Simulation summary

HSE06 gives a tantalum-on-indium substitution (Ta_In) in InP (lowest formation energy configuration for each q) a change in formation energy at a hydrostatic volume change of -1.5% (charge +2, Fermi level at the valence band top) of 5 meV, a change in formation energy at a hydrostatic volume change of +1.5% (charge +2, Fermi level at the valence band top) of -4 meV, a change in formation energy at -2% biaxial strain in the (001) plane in the most favourable orientation (charge +2, Fermi level at the valence band top) of 139 meV, a change in formation energy at +2% biaxial strain in the (001) plane in the most favourable orientation (charge +2, Fermi level at the valence band top) of 236 meV, a change in formation energy at -1% strain under uniaxial stress along [110] in the most favourable orientation (charge +2, Fermi level at the valence band top) of 102 meV and a change in formation energy at +1% strain under uniaxial stress along [110] in the most favourable orientation (charge +2, Fermi level at the valence band top) of 61 meV. PBE0-D3(BJ)/SMD//B3LYP-D4 with no outer waters gives [Cr(NH2OH)(H2O)5]³⁺ + NH2OH ⇌ [Cr(NH2OH)2(H2O)4]³⁺ + H2O in water (ligand, in any protonation state: hydroxylamine) (remark: the same calculation in ωB97M-V/SMD missed its lab check; the method's mean absolute error on like measurements is 10.0 log units) a log10 of the binding constant at 25 °C of 7.8. HISS predicts that F on O's site in amorphous In-Ga-Zn oxide (In:Ga:Zn = 3:1:1) (at an O site originally bonded to In at 2.06 Å, In at 2.06 Å, In at 2.17 Å) (remark: a learned potential made the glass; not checked against measurements; one site in one model; it settled at another place or with other bonds; includes a lasting rearrangement of the glass) has a Fermi level, counted upwards from the conduction band minimum, at which the ion takes two electrons and parts into a neutral O vacancy and a distant ion (charge +1) of 0.25 eV. r²SCAN+rVV10 on rescaled rev-vdW-DF2 geometries gives Rh in place of one Al atom in the top plane of the Al-terminated Al3Ti(110) surface (remark: the same calculation in rev-vdW-DF2 missed its lab check on pure metals) a substitution energy (Rh taken from solid Rh, Al returned to solid Al) of -0.09 eV and a segregation energy (from the like site 5.4 Å deep, negative if this site is favored) of 0.16 eV. LAK on r²SCAN geometries gives an O atom (bonded to 4 In at 2.06 to 2.32 Å) in non-crystalline In-Zn oxide of metal composition In:Zn = 5:1 (no defects, quench #4) (remark: such values missed their lab check; a learned potential made the glass) a quadrupole coupling C_Q of ¹⁷O of -1.80 MHz. r²SCAN+rVV10//rev-vdW-DF2 predicts that the reaction CCH2CCHCHCC* → CCHCHCC* + CH2C* on Ir(100) (remark: not checked against measurements) has a reaction energy (each species adsorbed separately) of 0.21 eV. LAK on r²SCAN geometries predicts that an O atom (bonded to 1 In and 2 Ga at 1.83 to 2.11 Å) (the lower in coupling of 2 such) in non-crystalline In-Ga oxide of metal composition In:Ga = 1:2 (no defects, quench #7) (remark: such values missed their lab check; a learned potential made the glass) has a quadrupole coupling C_Q of ¹⁷O of 4.42 MHz. r²SCAN+rVV10 predicts that a surface O atom (bonded to Si, and to Si of the adsorbate; 0.3 Å below the adsorbate-free surface's top heavy atom) beside the adsorbed product of the step O-SiH3* + H2O2 → O-SiH2(OOH)* + H2 (earlier: SiH3(NiPr2) binds at O-H and loses NiPr2 as HNiPr2) on α-cristobalite SiO2 (101) with silanol number α_OH = 4.9 nm⁻² (single silanols) (adsorption density 0.61 nm⁻²) (remark: the product may have lower forms) has a bond length O-Si of 1.61 Å and a bond length O-Si (to the adsorbate) of 1.62 Å. r²SCAN ΔSCF on r²SCAN+rVV10 geometries gives a surface Hf atom (bonded to 6 O, and to N of the adsorbate; 1.0 Å below the adsorbate-free surface's top heavy atom; one of 2 alike) beside intact adsorbed Hf(NMe2)4 on hydroxylated (001) face of monoclinic-phase HfO2 bearing 7.6 bridging OH groups per square nanometer (adsorption density 0.95 nm⁻²) (remark: its lab check passed, but had no case like this; at best metastable, as a reacted form is lower; less sure for a transition metal in a compound) a core-level Hf 4f7/2 binding-energy shift (relative to the substrate's own line) of -0.16 eV, an initial-state part of the Hf 4f7/2 shift (relative to the substrate's own line) of -0.20 eV and a final-state (screening) part of the Hf 4f7/2 shift (relative to the substrate's own line) of 0.04 eV. LC-ωPBE-D3(BJ)/SMD//B3LYP-D4 predicts that aq. Cl2 oxidation of In(OH)2(H2O)-AsH2 (In-As bond, InAs cluster model) (1 M etchant, +3 explicit H2O, multi-step oxidation) (remark: this method missed its lab check; no saddle was found, so a constrained structure stands in for it; includes the metal's uptake of water; the metal may hold too few waters) has a Gibbs energy of the second transition state relative to the separated reactants (As-O forms, 25 °C) of -262.9 kJ/mol and a Gibbs energy of the third transition state relative to the separated reactants (In-As breaks, 25 °C) of -262.0 kJ/mol. r²SCAN+rVV10//rev-vdW-DF2 gives C2H5 on I/Ru(0001) at an I precoverage of 4.9 atoms/nm² (surface cell area 1.02 nm²) (remark: the same calculation in rev-vdW-DF2 missed its lab check on clean surfaces) a formation energy (against CH4(g) and H2(g)) of 1.50 eV and a change in adsorption energy from the clean surface (positive if weaker) of 0.78 eV. HSE06 predicts that a calcium-on-gallium substitution adjacent to a cadmium-on-gallium substitution (Ca_Ga–Cd_Ga) in GaN (lowest formation energy configuration for each q) (remark: not checked against measurements) has a change in formation energy at a hydrostatic volume change of -1.5% (charge -1, Fermi level at the valence band top) of 367 meV, a change in formation energy at a hydrostatic volume change of +1.5% (charge -1, Fermi level at the valence band top) of -361 meV, a change in formation energy at -2% biaxial strain in the (001) plane (charge -1, Fermi level at the valence band top) of 778 meV, a change in formation energy at +2% biaxial strain in the (001) plane (charge -1, Fermi level at the valence band top) of -986 meV, a change in formation energy at -1% strain under uniaxial stress along [100] in the most favourable orientation (charge -1, Fermi level at the valence band top) of 94 meV and a change in formation energy at +1% strain under uniaxial stress along [100] in the most favourable orientation (charge -1, Fermi level at the valence band top) of -182 meV. PBEsol on r²SCAN geometries predicts that a lanthanum-on-nickel substitution (La_Ni) in orthorhombic NiSi in Pnma, #62 (rich limits from the elemental reference phases or the onset of spontaneous vacancy formation, neglecting secondary compound phases) (remark: not checked against measurements) has a solution energy (Ni-rich, La from bulk La) of 4.94 eV and a solution energy (Si-rich, La from bulk La) of 3.76 eV. r2SCAN predicts that the 17 O atoms (those within 4 Å of the defect) at an O vacancy holding two H (charge 0; as two H on metals; the missing O was bonded to 4 In; nearest metals In at 2.1 Å, In at 2.3 Å, In at 2.4 Å, In at 2.8 Å and Zn at 3.7 Å) in amorphous In-Zn oxide (In:Zn = 2:1) (remark: not checked against measurements; a learned potential made the glass) has a mean initial-state O 1s binding-energy shift (relative to the same atoms without the defect) of 0.01 eV. ωB97X-D3(BJ) gives the product complex of the gas-phase ligand exchange Ti(N(CH3)2)2Cl2 + Al(CH3)3 → Ti(N(CH3)2)2(CH3)Cl + Al(CH3)2Cl (spin singlet) a Ti-Cl distance (bond that the reaction breaks) of 2.56 Å, a Ti-Cl Mayer bond order (bond that the reaction breaks) of 0.54, a Al-C distance (bond that the reaction breaks) of 3.96 Å, a Al-C Mayer bond order (bond that the reaction breaks) of 0.00, a Ti-C distance (bond that the reaction forms) of 2.06 Å and a Ti-C Mayer bond order (bond that the reaction forms) of 1.26. r²SCAN+rVV10 gives the reaction Si-O + H2S → Si-SH + H-O of one molecule with one Si-O bond in methylated silica glass (SiCOH) with three Si atoms per methyl group (simulation cell Si30C10O55H30) (representative scissile bond of 1.62 Å, attacked Si center 4-fold coordinated by O, departing O 2-fold by Si with a bond angle of 136°) (remark: barely checked against measurements; the glass is a bond-switching model; probably about 0.2 eV too low, to judge by coupled cluster on molecules; the highest of 2 saddles) a transition-state energy (relative to the free gas and the empty glass) of 1.85 eV and an activation barrier (from the molecule's lowest state beside the bond) of 2.28 eV.